r2SCAN on PBEsol geometries predicts that Co on Cu's site at the 1/2⟨110⟩ 60° dislocation in Cu (space group Fm-3m) (Burgers vector 1/2⟨110⟩, line along ⟨110⟩, glide plane (111), one defect per 7.6 Å of line) (remark: this method missed its lab check; only the best place tried, as it's hardly bound or is repelled) has a binding energy to the dislocation (positive = attractive) of 0.01 eV.
r2SCAN + T-matrix and Boltzmann transport predicts that Hf replacing In (Hf(In)) in bixbyite In2O3 (space group Ia-3) (C2 site of the In sublattice, net charge +1, 1x10^20 defects per cm^3, ignoring scattering by free electrons and holes) (remark: this method missed its lab check on dopants that give free carriers; the defect's scattering is probably a little low) has a thermal conductivity (lattice part, 200 K) of 21.7 W/(m K), a thermal conductivity (lattice part, 400 K) of 9.36 W/(m K) and a thermal conductivity (lattice part, 600 K) of 6.22 W/(m K).
transition-state theory with Eckart tunneling on CCSD(T)//ωB97X-D3(BJ) predicts that the gas-phase silylation YCl3 + SiH4 → Y(SiH3)Cl2 + HCl (remark: not checked against measurements; in ωB97M-V at 300 °C it's limited by the products' separation, so only an upper bound; its basis overbinds saddles with such heavy atoms, so the barrier is probably too low) has a common logarithm of the high-pressure limiting rate coefficient in cm³ molecule⁻¹ s⁻¹ at 100 °C of -39.8, a common logarithm of the high-pressure limiting rate coefficient in cm³ molecule⁻¹ s⁻¹ at 200 °C of -33.0, a common logarithm of the high-pressure limiting rate coefficient in cm³ molecule⁻¹ s⁻¹ at 300 °C of -28.6 and a common logarithm of the high-pressure limiting rate coefficient in cm³ molecule⁻¹ s⁻¹ at 400 °C of -25.5.
ωB97M-V//ωB97X-D3(BJ) gives gaseous Pt(allyl)2 (name: bis(allyl)platinum) a C(2p) character of the hole left by vertical ionisation of 79 %, a Pt(5d) character of the hole left by vertical ionisation of 16 % and an RMS radius of the orbital vacated by vertical ionization of 2.1 Å.
r2SCAN+rVV10 on rescaled rev-vdW-DF2 geometries predicts that substitutional I at the Al site 4.3 Å below the Al/Rh-terminated RhAl(110) surface (remark: the same calculation in rev-vdW-DF2 missed its lab check on pure metals) has an I-for-Al substitutional energy with μ(I) = E(HI, gas) − ½E(H2, gas) and μ(Al) = E(solid Al) per atom of 6.88 eV.
r2SCAN-D4//ωB97X-D3(BJ) gives the gas-phase dissociative ionization e⁻ + MoCl4(NMe2) → MoCl3(NMe2) + Cl⁺ + 2 e⁻ (remark: not checked against measurements) a thermochemical reaction threshold ΔE(0 K) of 15.61 eV.
B2GP-PLYP-D3(BJ)//ωB97X-D3(BJ) predicts that the gas-phase dissociation InH2(SMe) → InH(SMe) + H (remark: not checked against measurements) has a bond dissociation energy D_0 of 2.87 eV.
r2SCAN+rVV10 gives Ba-doped polar orthorhombic ZrO2 (Pca2₁) with Ba on 3.12% of cation sites and charge-compensating vacancies on 1.56% of O sites (on a (001) polar-phase template at -2% epitaxial strain, in its own energetically favored orientation, one Zr31BaO63 quasirandom configuration) a mean Bader net atomic charge on barium of 1.53 e, a mean Bader net atomic charge on zirconium of 2.68 e and a mean Bader net atomic charge on oxygen of -1.34 e.
r²SCAN gives an extra Ru atom in amorphous Ta75Si25 (relaxed from the largest voids, mean over sites) (remark: this method missed its lab check; a learned potential made the glass; some hops don't start from their lowest state; single hops understate the barrier to diffusion) a lowest barrier for a single hop of 1.07 eV and a solution energy at the transition state of the lowest-barrier hop (bulk Ru reference) of 1.37 eV.
GGA-PBEsol gives Y-doped anatase TiO2 with 2 Y substituting for Ti and 1 oxygen vacancy per 12 formula units (most stable arrangement identified, P1 cell fully relaxed at 0 GPa, ideal anatase axis convention with a ≤ b) (remark: not checked against measurements; includes local shifts around the defects) a site-averaged Ti polar displacement δ_a of 0.015 Å, an average polar displacement of Ti along b of 0.016 Å and a mean Ti polar displacement ⟨u_c⟩ of 0.006 Å.
DD-r2SCAN predicts that a Si-on-C antisite defect (Si(C)) in 3C-SiC (space group F-43m) (ground-state structure at each charge state q) (remark: not checked against measurements) has a donor level (0/+) above E_v of 0.49 eV, a pressure derivative of the (+1/0) level position above the valence-band maximum of 6 meV/GPa and a d[E_C − ε(+1/0)]/dP of -8 meV/GPa.
r2SCAN on r2SCAN+rVV10 geometries predicts that intact adsorbed SiCl2 on bare Si(100) slab with p(2×2) dimer buckling (θ = 0.85 nm⁻²) (remark: at best metastable, as a reacted form is lower) has a ΔE_vac relative to the adsorbate-free surface of 0.07 eV.
HSE predicts that hexagonal wurtzite Al0.75Sc0.25N having Be on 18.8% of its cation sites and compensating vacancies on 6.25% of its N sites (cell and ions relaxed to zero stress, one Al27Sc12Be9N45 SQS cell, single ferroelectric domain) (remark: the same calculation in r2SCAN+rVV10 missed its lab check) has a piezoelectric coefficient d33 of 27.7 pm/V, a piezoelectric coefficient d31 of -9.8 pm/V, a piezoelectric coefficient d15 of -1.0 pm/V and a thin-film piezoelectric coefficient d33,f along c, substrate-clamped of 14.41 pm/V.
r2SCAN-D4//ωB97X-D3(BJ) gives the gas-phase dissociative ionization e⁻ + GaHMe2 → GaHMe⁺ + CH3 + 2 e⁻ (remark: not checked against measurements) a thermochemical reaction threshold ΔE(0 K) of 9.52 eV.
ωB97M(2) with measured sublimation enthalpies and rev-vdW-DF2's formation energy of the solid gives the reaction TaI5(g) + 9/2 SiH3N(CH3)2(g) → TaSi2(s) + 9/2 CH3NCH2(g) + 5/2 SiI2(g) + 9 H2(g) (remark: the same calculation in ωB97M-V missed its lab check) an enthalpy of reaction at 298 K of 8.29 eV.
r²SCAN predicts that the 24 Zn atoms in low-density amorphous structure of InGaZnO4 at 4.75 grams per cubic centimetre (quenched structure 1, no defects) (remark: not checked against measurements; a learned potential made the glass) has an initial-state Zn 1s XPS shift (std. dev. over atoms) of 0.40 eV, a lowest Zn 1s binding energy relative to the mean over Zn atoms (initial state) of -0.52 eV and a highest initial-state Zn 1s binding energy minus the mean for the same atoms of 0.85 eV.
CCSD(T)-corrected RPA+rSE//r2SCAN+rVV10 predicts that trimethylsiloxy-functionalized α-cristobalite SiO2(101) (2.4 OSiMe3 and 2.4 OH per nm²) with adsorbed CF2 (molecularly adsorbed at 0.61 per nm²) (remark: not checked against measurements; one of several forms of this termination; at best metastable, as a reacted form is lower in r2SCAN+rVV10) has an adsorption energy (negative if bound) of -0.31 eV.
LAK on r2SCAN geometries gives a Ga atom (bonded to 4 O; 2.95 Å from the defect) at an O vacancy holding two H (charge 0; as two H on metals; the missing O was bonded to 1 In, 2 Ga and 1 Zn; nearest metals Zn at 1.9 Å, Ga at 2.0 Å, In at 2.2 Å, Ga at 3.0 Å and Ga at 3.2 Å) in amorphous In-Ga-Zn oxide (In:Ga:Zn = 1:2:1) (remark: such values missed their lab check; a learned potential made the glass; includes a lasting rearrangement of the glass) a ⁷¹Ga NMR quadrupolar coupling parameter C_Q of 17.8 MHz.
ωB97X-D3(BJ) gives the transition state of the gas-phase reaction MoO2Br2 + Si(OH)(NH2)3 → MoO(OSi(NH2)3)(OH)Br2 (singlet path; second reactant: a molecular model of a silanol on nitride; surface modeled: silicon nitride) (remark: another of the model's groups binds in the highest saddle, which may lie too low) a d(H–O) of the breaking bond of 1.31 Å, a Mayer bond order of the breaking H–O bond of 0.30, a Mo···O separation in the nascent bond of 2.31 Å, a Mayer bond index for the forming Mo-O bond of 0.41, a H···O separation in the nascent bond of 1.14 Å and a Mayer bond index for the forming H-O bond of 0.60.
ωB97M-V//ωB97X-D3(BJ) gives the gas-phase dissociation MoCp2Cl2⁺ → MoCpCl2 + Cp⁺ (remark: not checked against measurements) a ΔE_diss(0 K) of 4.21 eV.
r²SCAN predicts that amorphous ternary Ga-Zn-O oxide, Ga:Zn = 1:2 by atom count (remark: a learned potential made the glass) has a proportion of Ga atoms with CN = 4 of 87 %, a proportion of Ga atoms with CN = 5 of 12 % and a proportion of Ga atoms with CN = 6 of 1 %.
LAK on r2SCAN geometries gives a Zn atom (bonded to 4 O; to 5 O without the defect; 2.37 Å from the defect) at an O vacancy holding two H (charge 0; as two H on metals; the missing O was bonded to 1 In and 2 Zn; nearest metals Zn at 2.2 Å, In at 2.2 Å, Zn at 2.4 Å, In at 2.9 Å and Zn at 3.2 Å) in a-InGaZnO (In:Ga:Zn = 2:1:3) (remark: such values missed their lab check; a learned potential made the glass) a ⁶⁷Zn quadrupole coupling constant (C_Q) of 56.9 MHz.
PBEsol + Boltzmann transport with a constant mean free path gives LuPtIn (space group P-62m) (cell and coordinates from the r²SCAN meta-GGA) (remark: not checked against measurements) a [ρ(B) − ρ(0)]/ρ(0) (orbital, B ⊥ J, mean of three axes, Bλ = 100 T nm) of 3.1 %, a [ρ(B) − ρ(0)]/ρ(0) (orbital, B ⊥ J, mean of three axes, Bλ = 1000 T nm) of 54 %, an ordinary (orbital) longitudinal magnetoresistance averaged over three axes at a field–mean-free-path product of 100 T nm of 1.2 % and an ordinary (orbital) longitudinal magnetoresistance averaged over three axes at a field–mean-free-path product of 1000 T nm of 19 %.
r2SCAN+rVV10 gives perovskite SrTiO3:Zr (1 Zr_Ti per 4 f.u.) (coherently strained (001) film, biaxial ε_∥ = -1%, P1 symmetry) (remark: not checked against measurements; for one orientation of the dopants) a mean Sr–X distance (X = bonded atom) of 2.733 Å, a min. Sr bond length of 2.562 Å, an effective coordination number (ECoN) of Sr of 10.7, a greatest distance of any Sr atom from its ideal site of 0.12 Å, a mean Zr–X distance (X = bonded atom) of 2.068 Å and a min. Zr bond length of 2.063 Å.
DD-r2SCAN predicts that Os replacing Zr (Os(Zr)) in monoclinic ZrO2 (space group P21/c) (net spin moment: 3 μB for charge +1, 2 μB for charge 0) (remark: from an extrapolated curve; such barriers missed their lab check, and real ones can be far lower) has a classical e⁻ capture barrier (CCD curve crossing, q_initial = +1) of 1.27 eV.
r2SCAN-D4//ωB97X-D3(BJ) gives the gas-phase dissociative ionization e⁻ + SiMe2(SiH3) → SiMe(SiH3) + CH3⁺ + 2 e⁻ (remark: not checked against measurements) a thermochemical reaction threshold ΔE(0 K) of 13.11 eV.
rev-vdW-DF2 gives the reaction Cu(acac)2* → Cu(CH3C(O)CHC(CH2)O)(acac)* + H* on Al-terminated θ-CuAl2(001) precovered with 3.8 CH3 per nm² (1.83 nm² cell, acac: acetylacetonate) (remark: this method missed its lab check on clean surfaces' barriers; the surface itself rearranges; the search may have missed a lower arrangement of the layer; the clean surface's value is doubtful) a transition-state energy relative to that on the clean surface, both referenced to the gas phase of -0.04 eV.
HSE06 on r2SCAN+rVV10 geometries gives polar o-phase HfO2:Ce (12.5% of cations) with the Ce atoms clustered on neighbouring sites (Hf28Ce4O64 cell at zero stress, coherent polarization reversal via the tetragonal structure) (remark: not checked against measurements) an energy barrier to polarisation reversal, ΔE_b of 55.3 meV per formula unit.
ωB97M-V//ωB97X-D3(BJ) gives gaseous Ru(CO)(CNMe)⁻ (anion of: carbonyl(methyl isocyanide)ruthenium) a ground-state spin multiplicity (2S + 1) of 2.
GGA-PBEsol predicts that Zn at the Ru(0001)/Si-terminated 3C-SiC(111) coincidence interface (1 solute per 0.76 nm², 4:3 surface unit cell match, twist angle 30°, SiC strain 1.4% and 1.4%) (remark: the same calculation in r2SCAN missed its lab check; an idealized interface, with no sites tried inside the SiC) has a change in Griffith work of interfacial separation per solute atom (Rice-Wang, negative if embrittling), solute on the ruthenium fracture surface of -0.71 eV.
r2SCAN+rVV10//PBE0-D3(BJ) gives the gas-phase reaction Hacac → CH3C(O)CHC(CH2)OH + H (Hacac: acetylacetone (enol)) (remark: not checked against measurements) a Δ_rH(298 K) of 362.9 kJ mol⁻¹.
ωB97M(2)//PBE0-D3(BJ) predicts that the gas-phase reaction Mo(CH2CHCH2)4 → Mo(CH2CHCH2)2 + CH2CHCH2CH2CHCH2 (remark: the same calculation in ωB97M-V missed its lab check on main-group barriers; the saddle lies below the separated products; the products need a change of spin) has an activation enthalpy ΔH‡ at 298 K, one step of 135.8 kJ mol⁻¹.